| Compound | Symmetry | Case | Method | Result |
|---|---|---|---|---|
| tetragonal Ni6Fe | I4/mmm, #139 | (100) facet, 4.9 Å thick | DFT (r2SCAN) | N(E) within ~0.2 eV of EF 0.778 states/eV per atom; near-EF spin polarization -63.20 %; maximum local spin moment 3.130 μ_B |
| tetragonal Ni5Ti3 | P4/mmm, #123 | (110) facet, 4.3 Å thick | hybrid DFT (HSE06) | N(E) within ~0.2 eV of EF 0.582 states/eV per atom |